Computed values

| Crystal | System | Method | Remark | Ionization potential [eV] |
|---|---|---|---|---|
| Sc2As2SeS3Te2 | atomically thin sheet | RPBE | doubtful | 5.9 |